Within DFT (r2SCAN), rhombohedral double perovskite Ba2BiTaO6(0001) surface is found to have a surface energy per unit area of 0.70 J m⁻².
Within hybrid DFT (HSE06), La2MgPdO6 (P21/c) is found to have a calculated minimum direct band gap of 3.42 eV and a calculated band gap including spin-orbit coupling of 3.38 eV.
The (01-18) surface of YTh3C4 (R-3m) was studied in DFT (r2SCAN), where its surface energy per unit area equals 0.92 J m⁻².
Ti6NiPd (Pm-3, #200) was studied in DFT-PBEsol, where its incompressibility equals 146 GPa.
Within DD-r2SCANH with spin-orbit coupling, AgCu2TaTe2S2 (Cmm2, #35) is found to have a calculated energy gap of 2.10 eV.
Within hybrid DFT (HSE06), Si16S31 (P1, #1) is found to have a calculated minimum direct band gap of 3.03 eV.
Within DFT (r2SCAN), ScOs3Be2Al6(10-11) surface (P6/mmm, #191) is found to have a surface energy per unit area of 1.96 J m⁻².
Zn2Ti3O8 (P63mc, #186) was studied in DD-RSH-CAM with spin-orbit coupling, where its calculated minimum direct energy gap less the fundamental gap with the dielectric-dependent range-separated hybrid DD-RSH-CAM equals 0.10 eV.